| compound | symmetry | system | method | remark | result |
|---|---|---|---|---|---|
| Ag2Cu3 | P4/mmm | - | DFT-r2SCAN | - | a-axis lattice constant 2.825 Å; unit-cell parameter c 17.31 Å; crystallographic density D_x 9.772 g/cc; avg. NN distance r_NN 2.581 Å; minimum interatomic distance 2.467 Å |
| monoclinic wolframite scandium orthoniobate | - | Li(Nb), on 1 of 4 sublattice sites | DFT-r2SCAN | - | total spin magnetic moment of the cell 4 μB; maximum local spin moment 0.725 μB |
| Ba₃Se₂Po | P3̄m1 | neutral Hᵢ, 24 atoms/cell | DFT-HSE06 | doubtful: differences from other cells or methods may come from unequal k-meshes, smearings or other settings | maximum local spin moment 0.108 μB |
| rocksalt indium(III) phosphide | Fm3̄m | Ir(In), 25% Ir-doped | optB88-vdW | - | mean density of states in a window of roughly ±0.4 eV centred on E_F 0.413 states/eV per atom |